{"compound": "quartz-type GeO2", "system": "V_O–V_O complex, charge +1, spin 1/2, about C1 symmetry, nucleus: Ge with 3 O at 1.76 to 1.77 Å and 1 Ge at 2.56 Å, 2.56 Å from the atom with the most spin", "method": "r²SCAN on HSE06 geometries", "remark": "this charge is never the stable one; the isotropic part lacks core polarization", "isotropic ⁷³Ge hyperfine constant [MHz]": -259, "⁷³Ge anisotropic hf coupling A_aniso (A∥ = A_iso + 2A_aniso) [MHz]": -8.12}
{"compound": "α-Ge", "system": "Ge_i center, at the measured lattice, charge +1, spin 1/2, about Cs symmetry, nucleus: Ge with 4 Ge at 2.41 to 2.45 Å, 2.41 Å from the atom with the most spin", "method": "PBEsol on HSE06 geometries", "remark": "this charge is never the stable one; the isotropic part lacks core polarization", "isotropic ⁷³Ge hyperfine constant [MHz]": -13.8, "⁷³Ge anisotropic hf coupling A_aniso (A∥ = A_iso + 2A_aniso) [MHz]": -2.38}
{"compound": "zinc-blende SiGe", "space_group": "F-43m", "system": "vacancy of Ge next to a vacancy of Si, an ordered alloy, charge -2, spin 1, about Cs symmetry, nucleus: Ge with 4 Si at 2.40 to 2.43 Å, 4.06 Å from the atom with the most spin, mean of 2 alike", "method": "PBEsol on HSE06 geometries", "remark": "not a gapped ground state in this method; the isotropic part lacks core polarization", "isotropic ⁷³Ge hyperfine constant [MHz]": -5.82, "⁷³Ge anisotropic hf coupling A_aniso (A∥ = A_iso + 2A_aniso) [MHz]": -0.77}